Computed values

crystal, symmetry, system, method, remark, result
"the aqueous cleavage of the Si-O bond of SiF-O at a corner of the cage Si4O6, whose other corners bear H (a cluster model of SiO2) by water (helped by H3PO4)", -, "3 further explicit waters, etchant at 1 mol/L, associative path", LC-ωPBE-D3(BJ)/SMD//B3LYP-D4, this method missed its lab check, "product-complex free energy at 25 °C, referenced to the free reactants -65.9 kJ/mol"
"fluorinated anatase TiO2(001) with 4.7 terminal F per nm², after replacement of 2.3 O per nm² by 2 F each", -, "reaction O(surface) + 2 HF(g) → 2 F(surface) + H2O(g), 1.28 nm² slab cell", RPBE//r²SCAN+rVV10, "not checked against measurements; a rebuilt layer, which a real surface needn't reach", "coverage-averaged reaction energy, 0 → this coverage -0.76 eV; average reaction energy from 1.6 per nm² to this coverage -0.72 eV"
gaseous ZnMe(SiCl3), -, name: methyl(trichlorosilyl)zinc, binary-encounter-Bethe (BEB) theory on G0W0 levels//ωB97X-D3(BJ), not checked against measurements, total electron-impact ionization cross section Q_ion(10 eV) 0.0543 Å²; total electron-impact ionization cross section Q_ion(12 eV) 0.481 Å²; total electron-impact ionization cross section Q_ion(15 eV) 2.84 Å²; total electron-impact ionization cross section Q_ion(20 eV) 7.47 Å²; total electron-impact ionization cross section Q_ion(30 eV) 13.6 Å²; total electron-impact ionization cross section Q_ion(50 eV) 18.3 Å²
F⁻ attack with NH4⁺ on the Ge-Ge bond of Ge(GeH3)2(OH)-GeH3 in aqueous solution (germanium cluster model), -, "microsolvated by 3 additional H2O, c(preassociated etchant) = 1 mol/L, direct path without an adduct", LC-ωPBE-D3(BJ)/SMD//B3LYP-D4, "this method missed its lab check; no saddle was found, so a constrained structure stands in for it", "TS1 Gibbs energy minus the sum of the isolated reactant Gibbs energies (Ge-F formation, Ge-Ge scission, T = 25 °C) 137.2 kJ/mol"
In-Ga-O in the amorphous phase (In:Ga at. ratio 1:2), -, "In atom (bonded to 5 O at 2.09 to 2.21 Å), no defects, quench #5", r²SCAN with semicore states, "such values missed their lab check, which had only other elements; a learned potential made the glass", nuclear quadrupole interaction constant C_Q(¹¹⁵In) 357 MHz
"initially bare Rh(100), after adsorbing 0.9 N per nm²", -, 1.15 nm² cell, r²SCAN+rVV10, its electronic state is in doubt, "Q_Bader (mean, before modification) of surface Rh that ends up bonded to 1 added N -0.04 e; Q_Bader (mean, after modification) of surface Rh bonded to 1 added N 0.17 e; starting mean length of the surviving Rh–Rh back bonds at surface Rh to which 1 added N will be bonded 2.650 Å; mean bond distance from surface Rh carrying 1 added N to its back-bonded Rh neighbors, intact bonds, after modification 2.684 Å"
diamond-cubic Ge, Fd-3m, "interstitial Co, charge +1, 2 unpaired electrons, no free-carrier scattering, 1e20 defects/cm³", PBEsol (partly with r²SCAN force constants) + T-matrix and Boltzmann transport, the same calculation in r2SCAN missed its lab check on dopants that give free carriers; leaves out scattering by the defect's spin or reorientation; the host's gap nearly or wholly closes in this functional; sensitive to a small gap between the defect's levels, defect contribution to the mean phonon scattering rate at 0.5 THz 0.035 ns⁻¹; defect contribution to the mean phonon scattering rate at 1 THz 0.97 ns⁻¹; defect contribution to the mean phonon scattering rate at 1.5 THz 59 ns⁻¹; defect contribution to the mean phonon scattering rate at 2 THz 62 ns⁻¹; defect contribution to the mean phonon scattering rate at 3 THz 73 ns⁻¹; defect contribution to the mean phonon scattering rate at 4 THz 7.4 ns⁻¹
amorphous In-Ga-Zn-O (In:Ga:Zn = 5:1:3), -, "O atom (bonded to 3 In and 1 Zn at 2.00 to 2.23 Å), no defects, quench #6", LAK on r²SCAN geometries, "such values missed their lab check; a learned potential made the glass; the sign means little, as η is near 1", ¹⁷O quadrupole coupling constant (C_Q) -1.34 MHz
"Mg-doped m-ZrO2 (space group P21/c), 3.12 cat.% Mg, with 1.56% compensating and 1.56% uncompensated vacancies on the O sites", -, "no applied stress, one SQS realization with cell contents Zr31MgO62", HSE, not checked against measurements, shortest axis of the pseudocubic unit cell 5.152 Å; middle pseudocubic lattice parameter 5.185 Å; longest cell edge in the pseudocubic setting 5.318 Å
amorphous In-Ga-Zn oxide (In:Ga:Zn = 3:1:1), -, "O atom (bonded to 3 In and 1 Ga; 3.08 Å from the defect) at interstitial H (charge -1; as a hydroxyl; nearest metals Zn at 2.3 Å, In at 2.5 Å, Zn at 2.5 Å, In at 2.7 Å and In at 3.0 Å)", r²SCAN, "such values missed their lab check; a learned potential made the glass; metals trap two of the electrons, and in HSE06 such forms are almost never as stable as charge +1", ¹⁷O quadrupole coupling constant (C_Q) -1.60 MHz; η_Q 0.26
cubic MgO (magnesium oxide), #225, "gold replacing magnesium, total spin moment of 2 μB in the +1 charge state and 1 μB in the 0 charge state", r²SCAN, "the spin is unsure; the carrier changes its orbital on the way; such barriers missed their lab check, and real ones can be far lower", "Marcus activation energy for electron capture by the defect in charge state +1 1.46 eV; E_b,p (classical, CC diagram, q = 0 before capture) 0.11 eV; nonradiative hole capture barrier in the Marcus approximation, charge state 0 before capture 0.08 eV"
alpha-alumina, -, "zinc–silicon complex (Zn_Al–Si_Al), charge -1, spin 1/2, about C1 symmetry, nucleus: Zn with 6 O at 1.92 to 2.20 Å, part of the defect, 3.48 Å from the atom with the most spin", PBEsol on HSE06 geometries, this charge is never the stable one; the isotropic part lacks core polarization, a_iso(⁶⁷Zn) 15.8 MHz; ⁶⁷Zn dipolar hyperfine coupling T (A∥ = a_iso + 2T) 0.29 MHz